Calculated properties

cation-deficient wurtzite AlN with 2.08% of cation sites vacant to compensate O on 6.25% of anion sites, (0001) film at +1% biaxial strain, Al47N45O3 cell
functional: GGA-PBEsol
remark: not checked against measurements
static permittivity perpendicular to c (at fixed strain): 8.19
static permittivity along c (at fixed strain): 10.22

amorphous In-Ga-O with In:Ga = 2:1, O atom (bonded to 3 In at 2.07 to 2.10 Å), defect-free, quenched sample 2
functional: HSE06 on r2SCAN geometries
remark: such values missed their lab check; a learned potential made the glass
quadrupole coupling C_Q of ¹⁷O: 3.46 MHz

BF3 adsorbed on clean Si(100)-(2×2), primitive cell, buckled dimers, coverage 0.85 per nm², intact
functional: HSE06-D3//r2SCAN+rVV10
remark: the same calculation in r2SCAN+rVV10 missed its lab check; at best metastable, as a reacted form is lower in r2SCAN+rVV10
adsorption energy (negative if bound): -0.27 eV

SiCl2F2(ads) → SiCl2F(ads) + F(ads) on NiSi(111) with mixed Ni/Si termination
functional: RPBE//rev-vdW-DF2
remark: the saddle is mainly another motion than the bond's breaking
energy of the transition state relative to the gas-phase reactant: 1.07 eV

Mo in place of one Al atom 4.9 Å below the Al/Sc-terminated Al3Sc(111) surface
functional: BEEF-vdW on rescaled rev-vdW-DF2 geometries
remark: the same calculation in rev-vdW-DF2 missed its lab check on pure metals
substitution energy (Mo taken from solid Mo, Al returned to solid Al): 1.00 eV

wurtzite GaN with 33.3% Ca and 16.7% Ta on the cation sublattice, stress-free, one quasi-random Ga24Ca16Ta8N48 cell, uniform polarization reversal through the layered hexagonal structure
functional: r²SCAN
remark: not checked against measurements
switching barrier: 123.4 meV per formula unit
energy of the reversed state relative to the start, with the dopants left in place: -13.8 meV per formula unit
spontaneous polarization (half the charge switched along c): 108.1 μC/cm²

hydroxylated ZrO2(-111) in the monoclinic phase, with 4.5 bridging OH/nm², reaction [C2H3O2]* + MoCl5 → Cl* + [C2H3O2]MoCl4* at a full inhibitor layer of acetic acid (bound by AcOH + OH* → C2H3O2* + H2O; 4.5 per nm²), 1.33 nm² cell, gas at 10 Pa
functional: transition-state theory on optB88-vdW//r2SCAN+rVV10
remark: not checked against measurements; an unconfirmed saddle; other bonds change too; with estimated vibrations
log10 of the rate constant of the reaction from the adsorbed state in s⁻¹ (400 °C): 5.2

pristine Cu(111), reaction [C2H3O2]* + HfI4 → I* + [C2H3O2]HfI3* at a full inhibitor layer of acetic acid (bound by AcOH → C2H3O2* + ½ H2; 6.7 per nm²), 1.48 nm² cell, gas at 10 Pa
functional: transition-state theory on rev-vdW-DF2//r2SCAN+rVV10
remark: not checked against measurements; a product has no bond to the surface, and might desorb; the top may be a constrained point on the way into the layer; with estimated vibrations
log10 of the reverse rate constant in s⁻¹ (250 °C): -2.0

the gas-phase dissociative ionization e⁻ + InMeEt → InMe⁺ + C2H5 + 2 e⁻
functional: PBE0-D3(BJ)//ωB97X-D3(BJ)
remark: not checked against measurements
thermochemical threshold energy at 0 K: 8.17 eV

gaseous ZrCpCl, name: chloro(cyclopentadienyl)zirconium
functional: PBE0-D3(BJ)//ωB97X-D3(BJ)
remark: not checked against measurements; a ground state's spin is unsure
adiabatic electron affinity: 0.85 eV
anion vertical detachment energy: 0.89 eV

cyclic C(CC)CHCH(O)CHCHCH adsorbed on the Mo(111) surface
functional: rev-vdW-DF2
remark: this method missed its lab check
formation energy (against CH4(g), H2O(g) and H2(g)): 6.49 eV

TaF5 adsorbed on α-cristobalite SiO2(101) with 2.4 OSiMe3 and 2.4 OH per nm², coverage 0.61 per nm², intact
functional: RPBE-D3//r2SCAN+rVV10
remark: not checked against measurements; distant slab atoms move, so it may depend on the cell's size; one of several forms of this termination; counts from the monomer, though the vapour can be largely dimers
adsorption energy (negative if bound): -0.78 eV

β-silicon nitride, migration of the arsenic interstitial, path: the lowest for long-range travel along one line, charge -1
functional: GGA-PBEsol
remark: not checked against measurements
migration barrier: 0.29 eV
migration volume (positive if pressure raises the barrier): -1.5 Å³
slope of the migration barrier with tensile biaxial strain in the (001) plane: 54 meV/%
slope of the migration barrier with tensile strain under uniaxial stress along [100] (minimum over orientations): -45 meV/%
slope of the migration barrier with tensile strain under uniaxial stress along [100] (maximum over orientations): 101 meV/%

the gas-phase protolysis Ir(CH2CHCH2)(CO)3 + HI → IrI(CO)3 + CH3CHCH2
functional: ωB97M-V//ωB97X-D3(BJ)
remark: this method missed its lab check on transition metals' reaction enthalpies
reaction enthalpy at 298 K: -90.8 kJ/mol
Gibbs energy of reaction at 100 °C and 1 bar: -105.3 kJ/mol
Gibbs energy of reaction at 200 °C and 1 bar: -109.0 kJ/mol
Gibbs energy of reaction at 300 °C and 1 bar: -112.4 kJ/mol
Gibbs energy of reaction at 400 °C and 1 bar: -115.7 kJ/mol

reaction Ir(C2H4)2(Cp)* → Ir(C2H4)2* + (Cp)* on Ir(211)
functional: harmonic transition-state theory on RPBE//rev-vdW-DF2
remark: it probably has a faster way to split; DFT didn't follow the whole path
log10 of the forward rate constant in s⁻¹ (200 °C): 9.1
log10 of the forward rate constant in s⁻¹ (300 °C): 9.8
log10 of the forward rate constant in s⁻¹ (400 °C): 10.4
log10 of the backward rate constant in s⁻¹ (300 °C, per site at unit coverages): -13.1
log10 of the reaction probability per collision from the gas (300 °C): -1.9

gaseous RuOF4, name: tetrafluorooxoruthenium
functional: CCSD(T)//ωB97X-D3(BJ)
remark: not checked against measurements
vertical electron affinity: 3.30 eV